Crystal  Case  Method  Remark  Arrhenius activation energy of the reaction from the adsorbed state (250 °C) [eV]  Log10 of the rate constant of the reaction from the adsorbed state in s⁻¹ (250 °C)  Log10 of the reverse rate constant in s⁻¹ (250 °C)  Arrhenius activation energy of desorption of the gaseous product (250 °C) [eV]  Log10 of the rate constant of desorption of the gaseous product in s⁻¹ (250 °C)  Log10 of the reaction probability per collision (250 °C)
a-SiO2 (4.1 OH/nm²)  reaction O-H* + CoCp2 → O-Co(C5H5)* + CpH (CoCp2 = bis(cyclopentadienyl)cobalt) at a full inhibitor layer of (dimethylamino)trimethylsilane (bound by SiMe3(NMe2) + H* → SiC3H9* + C2H7N; 2.8 per nm²), less one molecule per cell,, supercell area 1.45 nm², p_gas = 10 Pa  transition-state theory on rev-vdW-DF2//r²SCAN+rVV10  not checked against measurements; one patch of a glass that a learned potential made; the slab has a lower form; with estimated vibrations  1.54  -4.0  7.5  0.82  10.8  -14.8